Computed values

Co7Al11Ge (P-1), far pair by HSE06 hybrid DFT => density of states within about 0.4 eV of the Fermi energy 0.192 states/eV per atom